[DFT-PBEsol] Cs3ScF6 (Fm-3m): calculated smallest direct gap = 6.423 eV
[EAM (force field)] MoNi2 (P6/mmm) (remark: without LO-TO splitting): highest zone-center phonon frequency = 259 cm-1